First-principles data

DFT (PBEsol) gives Bi2OS2 [No. 36] a ΔEf of -0.69 eV atom⁻¹.
DFT (LDA) predicts that an atomically thin sheet of indium niobium oxide InNbO3 [No. 148] (1-layer) (remark: doubtful: it includes the strain energy of another functional's geometry) has a ΔEf of -2.37 eV atom⁻¹.
r2SCAN+D3(BJ)-ATM predicts that Mg2GaPN4 [No. 31] has a ΔEf of -1.02 eV atom⁻¹.
SevenNet-l3i5 (machine-learned potential) gives the lanthanum zinc gallium germanide LaZn2GaGe [No. 44] a ΔEf of -0.50 eV atom⁻¹.
DFT (LDA) predicts that Ac4O4BrCl3 [No. 107] (remark: doubtful: it includes the strain energy of another functional's geometry) has a ΔEf of -3.45 eV atom⁻¹.
AM05 gives intermetallic LaZr2Ga2 [No. 139] (remark: doubtful: it includes the strain energy of another functional's geometry) a ΔEf of -0.43 eV atom⁻¹.
DFT (r2SCAN) predicts that AgCuIn2TeS3 [No. 8] has a ΔEf of -0.53 eV atom⁻¹.
SevenNet-0 (machine-learned potential) predicts that LiCuZnHfS4 [P222] has a ΔEf of -1.00 eV atom⁻¹.
DFT (PBEsol) predicts that intermetallic Ti4Mo5 [No. 69] has a ΔEf of -0.09 eV atom⁻¹.
DFT (PBEsol) gives intermetallic Nb8Pt [No. 139] a ΔEf of -0.19 eV atom⁻¹.
SevenNet-0 (machine-learned potential) gives U4CoPt3Sn2 [Amm2] a ΔEf of -0.52 eV atom⁻¹.
r2SCAN-L gives intermetallic Pd3Cd [No. 194] a ΔEf of -0.26 eV atom⁻¹.
DFT (r2SCAN) gives Zn4Ge4Te3Se [P3m1] a ΔEf of 0.08 eV atom⁻¹.
DFT (r2SCAN) gives CoSb2O6 [No. 162] (remark: not the ground state) a ΔEf of -1.50 eV atom⁻¹.
BEEF-vdW gives intermetallic Co8Cu [No. 139] (remark: doubtful: it includes the strain energy of another functional's geometry) a ΔEf of 0.06 eV atom⁻¹.
vdW-DF-C09 predicts that an atomically thin sheet of AgNCO [No. 11] (1-layer) (remark: doubtful: it includes the strain energy of another functional's geometry) has a ΔEf of -0.03 eV atom⁻¹.
When AgInSe2 (I-42d) is measured, the formation enthalpy is -241.8 kJ/mol. hybrid DFT (HSE06) predicts that AgInSe2 [Pna21] has a ΔEf of -0.56 eV atom⁻¹.
hybrid DFT (HSE06) gives SrPdTe [I41md] a ΔEf of -1.36 eV atom⁻¹.
MACE-MPA-0 (machine-learned potential) gives SrPd2AsP3 [No. 44] a ΔEf of -0.58 eV atom⁻¹.
hybrid DFT (HSE06) gives HAlTeO5 [C2/c] a ΔEf of -1.54 eV atom⁻¹.
TM predicts that intermetallic CrIr2 [No. 189] (remark: doubtful: it includes the strain energy of another functional's geometry) has a ΔEf of -0.12 eV atom⁻¹.
WC predicts that intermetallic Ni4Cu3Al7 [No. 38] (remark: doubtful: it includes the strain energy of another functional's geometry) has a ΔEf of -0.48 eV atom⁻¹.
r2SCAN+D3(BJ)-ATM+SOC gives intermetallic MgRu2Al3 [No. 123] a ΔEf of -0.57 eV atom⁻¹.
OFR2 gives NaAg2AsO4 [No. 121] (remark: doubtful: it includes the strain energy of another functional's geometry) a ΔEf of -0.96 eV atom⁻¹.